Simulation summary

* aluminum selenide (Al$_2$Se$_3$), (110)-oriented slab, about 7 Å thick, with S for the outermost Se: mBEEF ionization energy 7.06 eV
* SnC (R-3m), (11-20) surface, 7.1 Å film: r²SCAN+rVV10 (remark: doubtful: it includes the strain energy of another functional's geometry) surface energy 0.67 J/m2
* scheelite-type barium tungstate (I4$_1$/a), Cs dopant on a Ba site, 1 in 4: DFT (LDA) net spin moment of the cell 0.998 μB, largest spin moment on one atom 0.091 μB
* Ru3Ir (P63/mmc), Cu substituting for Ru, 1 in 18: DFT-PBEsol density of states within about 0.4 eV of the Fermi level 0.862 states/eV per atom
* face-centered cubic silver, (311) surface plane, 9.8 Å film: DFT (LDA) density of states within about 0.2 eV of the Fermi level 0.283 states/eV per atom
* CuInLa (P$\bar{6}$2m): DFT-HSE06 (remark: doubtful: it includes the strain energy of another functional's geometry) energy of formation -0.48 eV/atom
* Hg$_3$S$_3$Se$_5$Zn$_5$ (P3m1), neutral Se vacancy (site 5 of 5), 48-atom cell: r²SCAN+D4 calculated widest gap near the Fermi level 0.613 eV, calculated gap between filled and empty levels 0.613 eV
* CrMo$_2$N$_4$W (P$\bar{6}$m2), (11$\bar{2}$0) surface plane, 5.6 Å film: DFT-r2SCAN (remark: doubtful) density of states within about 0.2 eV of the Fermi level 0.558 states/eV per atom
* BeZnTe2 (Cm), In substituting for Zn (site 2 of 2), 1 in 8: SevenNet-0+D3(BJ) (machine-learned potential) substitution energy 0.21 eV
* Ag2BrCl3 (Pm), sheet, 1 layer: rVV10 density of states within about 0.2 eV of the Fermi level 1.165 states/eV per atom
* nickel aluminate (NiAl$_2$O$_4$) (I4$_1$/amd), Cr dopant on an Al site, 1 in 8: vdW-DF-C09 density of states within about 0.4 eV of the Fermi level 0.536 states/eV per atom, spin polarisation near the Fermi level -63.12 %, largest spin moment on one atom 2.732 μB
* Cd$_4$MgTe$_5$ (R3m), S dopant on a Te site (site 5 of 5), 1 in 20: HISS calculated widest gap near the Fermi level 1.969 eV, calculated gap between filled and empty levels 1.969 eV